First-principles data

Formula & Space group & Method & r2SCAN square-wire resistivity ρ (w = 8 nm, T = 300 K) [μΩ-cm] \\
\hline
KIr$_{2}$As$_{2}$ & I4/mmm, tetragonal & DFT (r2SCAN) & 44.4 \\